Computed values

Within transition-state theory on r²SCAN+rVV10, the reaction Ru(dmbd)(CO)3 → Ru(dmbd)(CO)2* + CO (Ru(dmbd)(CO)3 = tricarbonyl(2,3-dimethylbutadiene)ruthenium) on hydroxylated monoclinic HfO2(-111), with 2.3 terminal OH and 2.3 bridging OH per nm² (1.31 nm² cell, gas at 10 Pa) (remark: not checked against measurements; with estimated vibrations) is found to have an Arrhenius activation energy for desorption of the gaseous product at 250 °C of 0.63 eV, a log10 of the pre-exponential factor for product desorption in s⁻¹ at 250 °C of 13.6 and a log10 of the rate coefficient for desorption of the gaseous product in s⁻¹ at 250 °C of 7.6.

Within transition-state theory on r²SCAN+rVV10, the reaction C6H6N* + H2 → aniline + H* at a full inhibitor layer of aniline (bound by aniline → C6H6N* + H*; 1.4 per nm²) on dehydrated surface of amorphous SiO2 bearing strained, exposed Si centers and 1.4 free OH groups per square nanometer (cell footprint 1.45 nm², gas pressure set to 10 Pa) (remark: this method missed its lab check on layers' densities and losses; one patch of a glass that a learned potential made; the slab has a lower form) is found to have an Arrhenius activation energy for desorption of the gaseous product at 250 °C of 0.45 eV, a log10 of the pre-exponential factor for product desorption in s⁻¹ at 250 °C of 16.0 and a log10 of the rate coefficient for desorption of the gaseous product in s⁻¹ at 250 °C of 11.7.

Within transition-state theory on rev-vdW-DF2//r²SCAN+rVV10, the reaction [O]* + Mo(cht)(CO)3 → [O]Mo(cht)(CO)2* + CO (Mo(cht)(CO)3 = tricarbonyl(cycloheptatriene)molybdenum) at a full inhibitor layer of acetic acid (bound by AcOH → C2H3O* + O* + ½ H2; 3.9 per nm²) on bare Mo(110) (1.54 nm² cell, gas at 10 Pa) (remark: not checked against measurements; a spectator ligand has slipped on or left its metal; with estimated vibrations) is found to have an Arrhenius activation energy for desorption of the gaseous product at 250 °C of 0.97 eV and a log10 of the rate coefficient for desorption of the gaseous product in s⁻¹ at 250 °C of 8.6.

Within transition-state theory on HSE06-D3(BJ)//r²SCAN+rVV10, the reaction C3H9OSi* + H* → C3H10OSi at a full inhibitor layer of (dimethylamino)trimethylsilane (bound by SiMe3(NMe2) + H* → SiC3H9* + C2H7N; 2.3 per nm²) on hydroxylated rutile SnO2(110) carrying 4.7 terminal OH per nm² and 4.7 bridging OH per nm² (surface cell area 1.29 nm²) (remark: r2SCAN+rVV10 missed its lab check on layers' densities and losses; sensitive to the slab's thickness) is found to have an Arrhenius activation energy for desorption of the gaseous product at 250 °C of 2.14 eV and a log10 of the rate coefficient for desorption of the gaseous product in s⁻¹ at 250 °C of -1.8.

The reaction Ru(tmm)(CO)3 → C7H5O3Ru* + H* (by C-H scission, and then H2O leaves to the gas; Ru(tmm)(CO)3 = tricarbonyl(trimethylenemethane)ruthenium) at a full inhibitor layer of aniline (bound by aniline + OH* → C6H6N* + H2O; 3.6 per nm²), less one molecule per cell, on wurtzite-type CoO(0001) surface with a bridging OH coverage of 5.7 nm⁻² (model of the native oxide of Co) (cell footprint 1.40 nm², gas pressure set to 10 Pa) was studied in transition-state theory on HSE06-D3(BJ)//r²SCAN+rVV10 (remark: not checked against measurements; other bonds change too; with estimated vibrations), where its Arrhenius activation energy for desorption of the gaseous product at 250 °C equals 0.56 eV and its log10 of the rate coefficient for desorption of the gaseous product in s⁻¹ at 250 °C equals 11.4.

The reaction MoCl4* + H2 → MoHCl3* + HCl on disordered RuO2 layer on Ru(0001), with 3.8 OH per nm² (a model of ruthenium's native oxide), carrying the product of MoCl5 → MoCl4* + Cl* (1.57 nm² cell, gas at 10 Pa) was studied in transition-state theory on r²SCAN+rVV10 (remark: not checked against measurements; one patch of a glass that a learned potential made; the precursor's own reaction is doubtful), where its Arrhenius activation energy for desorption of the gaseous product at 250 °C equals 0.75 eV, its log10 of the pre-exponential factor for product desorption in s⁻¹ at 250 °C equals 16.2 and its log10 of the rate coefficient for desorption of the gaseous product in s⁻¹ at 250 °C equals 8.9.

Within transition-state theory on rev-vdW-DF2//r²SCAN+rVV10, the reaction N-H* + Ru(EtCp)2 → N-Ru(EtCp)* + EtCpH (Ru(EtCp)2 = bis(ethylcyclopentadienyl)ruthenium) at a full inhibitor layer of (3-aminopropyl)triethoxysilane (bound by APTES → SiC9H22NO3* + H*; 1.7 per nm²), less one molecule per cell, on amorphous Si3N4 with 4.3 NH2 and 4.3 NH per nm² (1.16 nm² cell, gas at 10 Pa) (remark: not checked against measurements; its edge-sharing tetrahedra may be unusually reactive; one patch of a glass that a learned potential made; the separated products may be too high; the slab has a lower form; with estimated vibrations) is found to have an Arrhenius activation energy for desorption of the gaseous product at 250 °C of 0.80 eV and a log10 of the rate coefficient for desorption of the gaseous product in s⁻¹ at 250 °C of 10.7.

The reaction C3H7O* + H2 → iPrOH + H* at a full inhibitor layer of isopropanol (bound by iPrOH → C3H7O* + ½ H2; 4.0 per nm²) on bare (110) face of tungsten (cell footprint 1.48 nm², gas pressure set to 10 Pa) was studied in transition-state theory on r²SCAN+rVV10 (remark: this method missed its lab check on layers' densities and losses), where its Arrhenius activation energy for desorption of the gaseous product at 250 °C equals 0.49 eV, its log10 of the pre-exponential factor for product desorption in s⁻¹ at 250 °C equals 17.5 and its log10 of the rate coefficient for desorption of the gaseous product in s⁻¹ at 250 °C equals 12.8.

Within transition-state theory on HSE06-D3(BJ)//r²SCAN+rVV10, the reaction Ru(acac)2* + H2 → RuH(acac)* + Hacac on amorphous WO3 with 4.1 OH per nm² (a model of tungsten's native oxide), carrying the product of O-H* + Ru(acac)3 → O-Ru(acac)2* + Hacac (cell footprint 1.46 nm², gas pressure set to 10 Pa) (remark: not checked against measurements; one patch of a glass that a learned potential made; the precursor's own reaction is doubtful; with estimated vibrations) is found to have an Arrhenius activation energy for desorption of the gaseous product at 250 °C of 0.64 eV and a log10 of the rate coefficient for desorption of the gaseous product in s⁻¹ at 250 °C of 12.2.

The reaction Ru(dmpd)* + H2 → RuH* + Hdmpd on Cu2O(100) with 5.6 bridging OH per nm² (a model of copper's native oxide), carrying the product of O-H* + Ru(dmpd)2 → O-Ru(dmpd)* + Hdmpd (cell footprint 1.43 nm², gas pressure set to 10 Pa) was studied in transition-state theory on optB88-vdW//r²SCAN+rVV10 (remark: not checked against measurements; the precursor's own reaction is doubtful; the reference surface relaxed to a lower form), where its Arrhenius activation energy for desorption of the gaseous product at 250 °C equals 2.57 eV and its log10 of the rate coefficient for desorption of the gaseous product in s⁻¹ at 250 °C equals -4.1.

Within transition-state theory on HSE06-D3(BJ)//r²SCAN+rVV10, the reaction O-H* + RuCp2 → O-Ru(C5H5)* + CpH (RuCp2 = bis(cyclopentadienyl)ruthenium) on (0001)-oriented 4H-SiC whose topmost Si atoms each carry one OH (cell footprint 0.98 nm², gas pressure set to 10 Pa) (remark: not checked against measurements; on the hexagonally stacked one of this polytype's two terraces) is found to have an Arrhenius activation energy for desorption of the gaseous product at 250 °C of 0.30 eV and a log10 of the rate coefficient for desorption of the gaseous product in s⁻¹ at 250 °C of 12.6.

Within transition-state theory on optB88-vdW//r²SCAN+rVV10, the reaction Mo(cht)(CO)3 → Mo(cht)(CO)2* + CO* (and then CO leaves to the gas; Mo(cht)(CO)3 = tricarbonyl(cycloheptatriene)molybdenum) at a full inhibitor layer of bis(dimethylamino)dimethylsilane (bound by SiMe2(NMe2)2 → SiC4H12N* + C2H6N*; 1.1 per nm²), less one molecule per cell, on bare TiN(100) slab (cell footprint 1.78 nm², gas pressure set to 10 Pa) (remark: not checked against measurements; with estimated vibrations) is found to have an Arrhenius activation energy for desorption of the gaseous product at 250 °C of 0.95 eV and a log10 of the rate coefficient for desorption of the gaseous product in s⁻¹ at 250 °C of 6.6.

The reaction Ru(C6H6)(chd) → Ru(C6H6)* + chd (Ru(C6H6)(chd) = (benzene)(1,3-cyclohexadiene)ruthenium) on hydroxylated ZrO2(-111) in the monoclinic phase, with 4.5 bridging OH/nm² (cell footprint 1.33 nm², gas pressure set to 10 Pa) was studied in transition-state theory on ωB97M-V//r²SCAN+rVV10 (remark: not checked against measurements), where its Arrhenius activation energy for desorption of the gaseous product at 250 °C equals 0.65 eV and its log10 of the rate coefficient for desorption of the gaseous product in s⁻¹ at 250 °C equals 10.3.

Within transition-state theory on HSE06-D3(BJ)//r²SCAN+rVV10, the reaction C10H23OSi* + H2 → C10H24OSi + H* at a full inhibitor layer of (dimethylamino)dimethyl(octyl)silane (bound by SiMe2(nOct)(NMe2) + H* → SiC10H23* + C2H7N; 2.7 per nm²) on amorphous Al2O3 with 7.2 OH/nm² (cell footprint 1.11 nm², gas pressure set to 10 Pa) (remark: r2SCAN+rVV10 missed its lab check on layers' densities and losses; one patch of a glass that a learned potential made; the slab has a lower form) is found to have an Arrhenius activation energy for desorption of the gaseous product at 250 °C of 0.95 eV and a log10 of the rate coefficient for desorption of the gaseous product in s⁻¹ at 250 °C of 11.7.

The reaction [C6H6N]* + Ta(NtBu)(NMe2)3 → NMe2* + [C6H6N]Ta(NtBu)(NMe2)2 (Ta(NtBu)(NMe2)3 = (tert-butylimido)tris(dimethylamido)tantalum) at a full inhibitor layer of aniline (bound by aniline → C6H6N* + ½ H2; 5.4 per nm²) on bare Cu(111) (1.48 nm² cell, gas at 10 Pa) was studied in transition-state theory on rev-vdW-DF2//r²SCAN+rVV10 (remark: not checked against measurements; a surface atom is drawn up, over an unknown barrier; with estimated vibrations), where its Arrhenius activation energy for desorption of the gaseous product at 250 °C equals 1.24 eV and its log10 of the rate coefficient for desorption of the gaseous product in s⁻¹ at 250 °C equals 8.1.

The reaction [C4H9S]* + MoO2Cl2 → Cl* + [C4H9S]MoO2Cl at a full inhibitor layer of butanethiol (bound by BuSH → C4H9S* + ½ H2; 5.7 per nm²), less one molecule per cell, on Ru(0001)-(2×2)-O (0.25 ML, hcp sites) (cell footprint 1.76 nm², gas pressure set to 10 Pa) was studied in transition-state theory on rev-vdW-DF2//r²SCAN+rVV10 (remark: not checked against measurements; the reference layer relaxed to a lower form; with estimated vibrations), where its Arrhenius activation energy for desorption of the gaseous product at 400 °C equals 1.18 eV and its log10 of the rate coefficient for desorption of the gaseous product in s⁻¹ at 400 °C equals 10.0.

Within transition-state theory on ωB97M-V//r²SCAN+rVV10, the reaction [C6H6N]* + HfCl4 → Cl* + [C6H6N]HfCl3 at a full inhibitor layer of aniline (bound by aniline + OH* → C6H6N* + H2O; 3.3 per nm²) on hydroxylated (0001) face of hexagonal La2O3 at an areal OH density of 10.0 nm⁻² (cell footprint 1.20 nm², gas pressure set to 10 Pa) (remark: not checked against measurements; in the adsorbed product the ligand only bridges to the surface; other bonds change too; the slab has a lower form; the surface has many forms, and lower ones may exist; with estimated vibrations) is found to have an Arrhenius activation energy for desorption of the gaseous product at 250 °C of 1.48 eV and a log10 of the rate coefficient for desorption of the gaseous product in s⁻¹ at 250 °C of 6.5.

The reaction O-H* + MoF6 → O-MoF5* + HF (with that O pulled off the surface in the product's settled form) on hydroxylated wurtzite ZnO(0001), with 5.6 bridging OH per nm² (1.08 nm² cell, gas at 10 Pa) was studied in transition-state theory on optB88-vdW//r²SCAN+rVV10 (remark: not checked against measurements; the polar slab has an unscreened field), where its Arrhenius activation energy for desorption of the gaseous product at 250 °C equals 0.51 eV and its log10 of the rate coefficient for desorption of the gaseous product in s⁻¹ at 250 °C equals 10.4.

Within transition-state theory on r²SCAN+rVV10, the reaction O-H* + HfCl4 → O-HfCl3* + HCl at a full inhibitor layer of pyridine (bound by pyridine → C5H4N* + H*; 2.0 per nm²), less one molecule per cell, on amorphous MoO3 with 4.1 OH/nm² (model of the native oxide on Mo) (cell footprint 1.46 nm², gas pressure set to 10 Pa) (remark: not checked against measurements; a structure isn't fully relaxed; one patch of a glass that a learned potential made; with estimated vibrations) is found to have an Arrhenius activation energy for desorption of the gaseous product at 250 °C of 0.45 eV, a log10 of the pre-exponential factor for product desorption in s⁻¹ at 250 °C of 15.6 and a log10 of the rate coefficient for desorption of the gaseous product in s⁻¹ at 250 °C of 11.2.